First-principles data

crystal & symmetry & theory & result \\
\hline
Er2RhSi2B & Fddd & r2SCAN+rVV10 & volumetric mass density 8.24 g/cm³; formation energy with respect to competing phases 165 meV atom⁻¹; DOS at E_F 0.47 per eV per atom \\
YPdPt2 & P4/mmm & LDA & volumetric mass density 14.88 g/cm³; formation energy with respect to competing phases -3 meV atom⁻¹; DOS at E_F 0.71 per eV per atom \\
Mg3Cu2 & P4132 & r2SCAN & volumetric mass density 4.04 g/cm³; formation energy with respect to competing phases 59 meV atom⁻¹; E_coh 2.63 eV per atom; DOS at E_F 0.26 per eV per atom \\
Ca6VMo5O24 & P-1 & r2SCAN+U & volumetric mass density 4.12 g/cm³; formation energy with respect to competing phases 23 meV atom⁻¹ \\